Calculated properties

- amorphous gallium-zinc oxide (5:1 Ga:Zn), O atom (bonded to 3 Ga and 1 Zn; to 2 Ga and 1 Zn without the defect; 2.74 Å from the defect) at an O vacancy holding one H (charge +1; as H on metal; the missing O was bonded to 3 Ga; nearest metals Ga at 1.6 Å, Ga at 1.9 Å, Ga at 3.0 Å, Ga at 3.2 Å and Ga at 3.6 Å): LAK on r2SCAN geometries (remark: such values missed their lab check; a learned potential made the glass; includes a lasting rearrangement of the glass) quadrupole coupling C_Q of ¹⁷O 1.85 MHz